Computed values

According to GGA-PBEsol, La3In3ZrTe8 (space group R-3m) has a formation energy of -0.96 eV/atom.

At the TPSS level, monoclinic CdPb6S8Sn (space group P2/m) (remark: doubtful: it includes the strain energy of another functional's geometry) shows a formation energy of -0.55 eV/atom.

At the HSE level, orthorhombic Mo13Ti3 (space group Amm2) shows a formation energy of -0.09 eV/atom.

According to rev-vdW-DF2, tetragonal Cd2Mg2Sr (space group I4/mmm) (remark: doubtful: it includes the strain energy of another functional's geometry) has a formation energy of -0.24 eV/atom.

According to r²SCAN, monoclinic Al4BaSe7 (space group C2/c) has a formation energy of -1.25 eV/atom.

At the BEEF-vdW level, monoclinic MoS2Se2Sn (space group Pm) shows a formation energy of -0.38 eV/atom.

According to HSE, monoclinic Ba2IrO4 (space group P2/m) has a formation energy of -1.75 eV/atom.

According to GGA-PBEsol, orthorhombic Hf3S8Zr (space group Pmmm) has a formation energy of -1.31 eV/atom.

According to r2SCAN+rVV10, tetragonal Ni2RhW (space group P4/mmm) has a formation energy of 0.01 eV/atom.

At the PET-OMAD-S (machine-learned potential) level, BeZnSeTe (space group I-4m2) shows a formation energy of -0.50 eV/atom.

According to PET-MAD-S 1.6 (machine-learned potential), monoclinic BCW4 (space group P2/c) has a formation energy of -0.08 eV/atom.

According to HSE, orthorhombic NbNiTa (space group Fmmm) has a formation energy of -0.17 eV/atom.